DFT results

hexagonal NbSSe (P6<sub>3</sub>mc, no. 186) was studied in optB88-vdW, where its near-Fermi-level density of states (DOS, window half-width ≈ 0.2 eV) equals 0.968 states/eV per atom.